Simulation summary

| Formula | System | Method | Remark | Shortest interfacial O-W bond, adsorbate O to substrate W [Å] |
|---|---|---|---|---|
| Ru(acac)3 adsorbed on W(110), with half a layer of O in threefold hollows (2×1) | molecular adsorption, coverage 0.59 nm⁻² | rev-vdW-DF2 | partly dissociated, with a bond stretched by over 18% | 2.14 |